SiHCl3* → SiCl3* + H* on the Si-terminated NbSi2(10-12) surface was studied in optB88-vdW//rev-vdW-DF2 (remark: not checked against measurements), where its reaction energy (each species adsorbed separately) equals -0.79 eV.
The reaction Si-O + HF → Si-F + H-O of one molecule with one Si-O bond in hydrogen-free silicon oxycarbide glass with 9 atomic percent carbon (simulated as Si42C10O64) (one site selected for low final-state energy, d(Si–O) = 1.68 Å, ∠Si–O–Si = 125°, attacked Si with 3 O and 1 C neighbors, leaving O with 2 Si) was studied in PBE0-D3(BJ) on r2SCAN+rVV10 geometries (remark: the same calculation in r2SCAN+rVV10 missed its lab check on reaction energies; the glass is a bond-switching model), where its reaction energy (from the free gas and the empty glass, negative if favourable) equals -1.91 eV.
Within r2SCAN+rVV10//rev-vdW-DF2, Co(CH2CCH2)(ads) → Co(ads) + CH2CCH2(ads) on Co(0001) (remark: this method puts whole depositions too far uphill; the program warned about an electronic state) is found to have a reaction energy (each species adsorbed separately) of 0.58 eV.
Within optB88-vdW//rev-vdW-DF2, the surface reaction CH3CH2I_ads → C2H5_ads + I_ads on single-crystal Rh(111) (remark: not checked against measurements) is found to have a reaction energy (each species adsorbed separately) of -1.21 eV.
the reaction cod* → cyclo[CH2CH2CHCHCH2CHCHCH]* + H* on Al/Ir-terminated IrAl(110) (cod: 1,5-cyclooctadiene) was studied in RPBE//rev-vdW-DF2 (remark: not checked against measurements), where its reaction energy (each species adsorbed separately) equals 0.18 eV.
Within r2SCAN+rVV10, the reaction Si-O + H2O → Si-OH + H-O of one molecule with one Si-O bond in P-doped silica glass (PSG, atomic P/Si = 1/8, Si32P4O74 supercell) (for cleavage of one 1.63 Å bond selected for a low transition-state energy, where the attacked Si has 4 O neighbors and the departing O has 2 Si neighbors, with an Si–O–Si angle of 126°) (remark: this method missed its lab check on reaction energies; the glass is a bond-switching model) is found to have a reaction energy (from the free gas and the empty glass, negative if favourable) of -0.53 eV.
The reaction Mo(cht)(CO)3 → C10H7MoO3* + H* (by C-H scission, with the H going to the surface's N; Mo(cht)(CO)3 = tricarbonyl(cycloheptatriene)molybdenum) on clean (100) surface of TiN (1.16 nm² of surface per supercell) was studied in rev-vdW-DF2//r2SCAN+rVV10 (remark: not checked against measurements), where its reaction energy (from the separated reactants to the adsorbed products, with the surface annealed) equals -0.32 eV.
Within RPBE//rev-vdW-DF2, the reaction HCHO* → CH2* + O* on Si-terminated Mo5Si3(110) (remark: not checked against measurements) is found to have a reaction energy (each species adsorbed separately) of -1.13 eV.
Within optB88-vdW//rev-vdW-DF2, the reaction NH2N* → NHN* + H* on Mo(110) (remark: not checked against measurements) is found to have a reaction energy (each species adsorbed separately) of -0.61 eV.
Within RPBE//rev-vdW-DF2, the reaction PF* → F* + P* on Si-terminated MnP-type RhSi(011) (axes b < a < c) (remark: not checked against measurements) is found to have a reaction energy (each species adsorbed separately) of -1.23 eV.
Within HSE06-D3(BJ)//r2SCAN+rVV10, the reaction O-H* + O-AlMe2* → (O)2AlMe* + CH4 (later ligand exchange; following O-H* + AlMe3 → O-AlMe2* + CH4; the grafted Al is bonded to one O and one OH of the surface) on hydroxylated α-Al2O3(0001), with 15.3 bridging OH per nm² (1.37 nm² cell) (remark: not checked against measurements) is found to have a reaction energy (to the separated products) of -0.98 eV, a reaction energy (to the adsorbed products, before desorption) of -1.18 eV and a desorption energy of the gaseous product of 0.21 eV.
The reaction AlCl3(g) → AlCl2* + Cl* (dissociative adsorption) at two neighbouring atoms of a step's edge (bare C and bare C) on H-covered 4H-SiC(0001) with bilayer steps, apart from the reacting sites (slab model with a 2.62 nm² lateral cell) was studied in RPBE//r2SCAN+rVV10 (remark: not checked against measurements), where its reaction energy (from the separated reactants to the product) equals -0.49 eV.
The reaction SiH3* → SiH* + H2(g) (elimination from an adsorbed fragment; the group's H leaves with one of its own H atoms) at two bonded surface atoms (Si-SiH3 and Si-H) on Si(110) surface with all other surface sites capped by H (slab model with a 1.25 nm² lateral cell) was studied in RPBE//r2SCAN+rVV10 (remark: not checked against measurements), where its reaction energy (to the separated products) equals 1.84 eV, its reaction energy (to the adsorbed products, before desorption) equals 1.88 eV and its desorption energy of the gaseous product equals -0.04 eV.
Within optB88-vdW//r2SCAN+rVV10, the reaction NH2* + butanal → N=C4H8* + H2O on a-Si3N4 slab terminated by NH2 (4.3 nm⁻²) and NH (4.3 nm⁻²) (1.16 nm² of surface per supercell) (remark: not checked against measurements; its edge-sharing tetrahedra may be unusually reactive; one patch of a glass that a learned potential made; the slab has a lower form) is found to have a reaction energy (from the separated reactants to the adsorbed products) of -0.54 eV, a reaction energy (from the separated reactants to the separated products) of 0.04 eV and a desorption energy of the gaseous product of 0.58 eV.
The etch step (*Si)2GeCl2 → the surface without it + GeCl2(g) (GeCl2 leaving; once the site has reacted with 1 Cl2) on Si0.5Ge0.5(100)-(2×1), with one Cl on each dimer atom (at a site where one Ge atom starts bonded to Cl at 2.14, Cl at 2.24, Si at 2.37, Si at 2.46 Å, 1.22 nm² cell) was studied in HSE06-D3(BJ)//r2SCAN+rVV10 with a ωB97M-V cluster correction (remark: not checked against measurements; includes the strain of a crowded layer; one random arrangement of the alloy), where its reaction energy (to the adsorbed products, before desorption) equals 0.85 eV.
Within rev-vdW-DF2, the conversion of surface-bound CO to surface C and surface O on ruthenium (10-15) already carrying 8.9 CO per square nanometre (slab area 1.35 × 10⁻¹⁴ cm² per cell) (remark: not checked against measurements; the layer rearranges into a higher form than its reference, and a lower one may exist; the search may have missed a lower arrangement of the layer) is found to have a reaction energy (each species adsorbed separately) of 0.20 eV.